Calculated properties

| formula | space group | theory | energy of formation [eV/atom] |
|---|---|---|---|
| TaNb2P3 | I4/mmm | PET-MAD-S 1.6 (machine-learned potential) | -0.6 |
| TiZrMg2O6 | Pmm2 | GGA-PBEsol | -2.8 |